According to rev-vdW-DF2 on r²SCAN+rVV10 geometries, the reaction Si-CH3 + HF → Si-F + CH4 of one molecule with one Si-CH3 bond in OSG (SiCOH) with two methyl groups per three Si atoms (modeled as Si27C18O45H54) (at one 1.83 Å bond picked for a low transition state, with the attacked Si bonded to 3 O and 1 C, and the leaving C to 3 H and 1 Si at angles of 110°, 111° and 113° to the bond) (remark: not checked against measurements; the glass is a bond-switching model) has an energy of the molecule beside the bond before it reacts (relative to the free gas and the empty glass) of -0.38 eV.
At the PBE0-D3(BJ) on r²SCAN+rVV10 geometries level, the reaction Si-CH3 + H2 → Si-H + CH4 of one molecule with one Si-CH3 bond in amorphous SiC:H with a hydrogen content of 42 at.% (simulation cell Si40C44H60) (at one 1.88 Å bond picked as typical, with the attacked Si bonded to 4 C, and the leaving C to 3 H and 1 Si at angles of 109°, 112° and 113° to the bond) (remark: not checked against measurements; the glass is a bond-switching model) shows an energy of the molecule beside the bond before it reacts (relative to the free gas and the empty glass) of 0.11 eV.
At the r²SCAN on r²SCAN+rVV10 geometries level, the reaction Si-H + CH3OH → Si-OCH3 + H2 of one molecule with one Si-H bond in amorphous Si36N22C28H54 (SiCN:H, [H] = 39 at.%) (at one 1.5 Å bond picked for a low transition state, with the attacked Si bonded to 2 H, 1 N and 1 C, and the leaving H to 1 Si) (remark: not checked against measurements; the glass is a bond-switching model) shows an energy of the molecule beside the bond before it reacts (relative to the free gas and the empty glass) of -0.30 eV.